Compound & Space group & System & Functional & Remark & Equilibrium activation energy for diffusion by the Ir vacancy mechanism, relative to its most stable site (Ir-rich limit) [eV] & Equilibrium E_a for Ir-vacancy-assisted diffusion from the ground-state site, O-rich [eV] \\
\hline
iridium dioxide & P4₂/mnm & Ta dissolved, chemical-potential range limited by precipitation of the pure elements or by vacancies forming spontaneously, without other compounds as competing phases & RPBE on r2SCAN geometries & the same calculation in r2SCAN missed its lab check; this route is in doubt & 6.00 & 4.18 \\